Al7 Cu2 Hf3 [R3̄m, no. 166]
functional: r²SCAN
mean Bader charge (Hf): 1.09 e
mean Bader charge (Cu): -2.68 e
mean Bader charge (Al): 0.30 e

Cu2 Sn1 [P4/nmm, no. 129]
functional: r²SCAN
mean Bader charge (Cu): -0.15 e
mean Bader charge (Sn): 0.29 e

Ge1 Mn1 Pr1 [P4/nmm, no. 129]
functional: r²SCAN
mean Bader charge (Pr): 1.19 e
mean Bader charge (Mn): 0.43 e
mean Bader charge (Ge): -1.62 e

F6 Ga1 Rb2 Tl1 [Fm3̄m, no. 225]
functional: r²SCAN
mean Bader charge (Rb): 0.92 e
mean Bader charge (Tl): 0.89 e
mean Bader charge (Ga): 2.18 e
mean Bader charge (F): -0.82 e

Ge1 Ti2 [I4/mmm, no. 139]
functional: r²SCAN
mean Bader charge (Ti): 0.95 e
mean Bader charge (Ge): -1.91 e

V2W [Fd-3m]
functional: r²SCAN
mean Bader charge (V): 0.29 e
mean Bader charge (W): -0.58 e

Ge2 Nd1 Pd2 [I4/mmm, no. 139]
functional: r²SCAN
mean Bader charge (Nd): 1.63 e
mean Bader charge (Pd): -0.60 e
mean Bader charge (Ge): -0.22 e

Ga1 Ir1 Mn1 Nb1 [F4̄3m, no. 216]
functional: r²SCAN
mean Bader charge (Nb): 1.10 e
mean Bader charge (Mn): 0.35 e
mean Bader charge (Ir): -1.61 e
mean Bader charge (Ga): 0.15 e